Simulation summary

At the ωB97M-V//ωB97X-D3(BJ) level, gaseous SeMe⁺ (cation of: methylselenium) shows a ground-state spin multiplicity of 3.

According to ωB97M-V//ωB97X-D3(BJ), gaseous C2H3⁺ (cation of: vinyl radical) has a ground-state spin multiplicity of 1.